Task: estimate the PET-OMat-S (machine-learned potential) result for the LaRuSn3(1 0 0) surface (I4mm) (4.7 Å thick).
Answer: surface energy per unit area 0.77 J/m²

Task: estimate the PET-OMat-S (machine-learned potential) result for the V2CrMn(1 1 0) surface (Fm-3m) (8.1 Å thick).
Answer: surface energy per unit area 2.95 J/m²

Q: What does HSE06 hybrid DFT give for the TiRu3Al2(1 1 0) surface (P4/mmm) (8.5 Å thick) (remark: doubtful: it includes the strain energy of another functional's geometry)?
A: The surface energy per unit area is 2.62 J/m².

Q: What does vdW-DF-C09 give for the KTaO3(10-11) surface (R-3) (13.6 Å thick) (remark: doubtful: it includes the strain energy of another functional's geometry)?
A: The surface energy per unit area is 0.75 J/m².

Q: What does HSE06 hybrid DFT give for the Sc5As4Se(1 1 0) surface (I4/m) (18.1 Å thick) (remark: doubtful: it includes the strain energy of another functional's geometry)?
A: The surface energy per unit area is 1.20 J/m².

Q: What does DFT-LDA give for the (100) surface of Na2HgSnSe4 (I-4) (16.8 Å film) (remark: doubtful: it includes the strain energy of another functional's geometry)?
A: The surface energy per unit area is 0.28 J/m².

Task: estimate the HSE06 hybrid DFT result for the InAl2C(10-10) surface (P63/mmc) (8.1 Å thick) (remark: doubtful: it includes the strain energy of another functional's geometry).
Answer: surface energy per unit area 1.02 J/m²

Task: estimate the DFT (PBEsol) result for the Fe2CoNi3(0 1 0) surface (Cmmm) (5.2 Å thick).
Answer: surface energy per unit area 2.74 J/m²

Q: What does HSE12 give for the Fr2PoCl4Br2(1 0 1) surface (I4/mmm) (12.4 Å thick) (remark: doubtful: it includes the strain energy of another functional's geometry)?
A: The surface energy per unit area is 0.05 J/m².

Q: What does DFT (PBEsol) give for the SrAg2InGa(0 1 0) surface (Imm2) (4.5 Å thick)?
A: The surface energy per unit area is 0.85 J/m².

Task: estimate the DFT-LDA result for the SrTeF6(0 1 0) surface (C2/m) (9.5 Å thick) (remark: doubtful: it includes the strain energy of another functional's geometry).
Answer: surface energy per unit area 0.66 J/m²

Task: estimate the PET-MAD-S 1.6 (machine-learned potential) result for the LaPtPdIn(11-20) surface (P-6m2) (11.5 Å thick).
Answer: surface energy per unit area 1.10 J/m²

Q: What does DFT (PBEsol) give for the (11-20) surface of CaCoNi2Ga4 (R-3m) (6.0 Å film)?
A: The surface energy per unit area is 1.35 J/m².

Q: What does PET-OMAD-S (machine-learned potential) give for the Mg3Hg2Se5(1 0 0) surface (I-4m2) (6.4 Å thick)?
A: The surface energy per unit area is 0.38 J/m².

Task: estimate the r2SCAN meta-GGA result for the LaCrS3(0 0 1) surface (Pnma) (6.5 Å thick).
Answer: surface energy per unit area 0.87 J/m²

Task: estimate the DFT (PBEsol) result for the Cr8Ru(1 1 0) surface (I4/mmm) (6.0 Å thick) (remark: doubtful).
Answer: surface energy per unit area 3.71 J/m²

Q: What does MEAM (force field) give for the Co3Cu(1 1 0) surface (P4/mmm) (5.2 Å thick)?
A: The surface energy per unit area is 1.99 J/m².

Q: What does AM05 give for the (10-10) surface of Ta2Ni3Zn (P63/mmc) (12.6 Å film) (remark: doubtful: it includes the strain energy of another functional's geometry)?
A: The surface energy per unit area is 3.16 J/m².

In the lab, ZnSe (F-43m) shows a surface energy of 0.6 J/m² ((110) face, fracture energy, fracture experiments).
Task: estimate the DFT-LDA result for the ZnSe(11-20) surface (R3m) (6.0 Å thick) (remark: doubtful: it includes the strain energy of another functional's geometry).
Answer: surface energy per unit area 0.51 J/m²

Q: What does HSE06 hybrid DFT give for the (010) surface of Hg2ZnS3 (Cmc21) (10.5 Å film)?
A: The surface energy per unit area is 0.25 J/m².

Task: estimate the DFT (PBEsol) result for the Pt2Cu(0 0 1) surface (Cmcm) (7.7 Å thick).
Answer: surface energy per unit area 2.22 J/m²

Task: estimate the BEEF-vdW result for the (100) surface of Pt4Zn3Ga (I4/mmm) (10.0 Å film) (remark: doubtful: it includes the strain energy of another functional's geometry).
Answer: surface energy per unit area 1.35 J/m²

Q: What does HISS give for the (11-20) surface of InGa2AlP4 (P3m1) (5.9 Å film) (remark: doubtful: it includes the strain energy of another functional's geometry)?
A: The surface energy per unit area is 0.86 J/m².

Q: What does r2SCAN+SOC give for the Y6N5F(0 1 0) surface (C2/m) (15.5 Å thick)?
A: The surface energy per unit area is 2.57 J/m².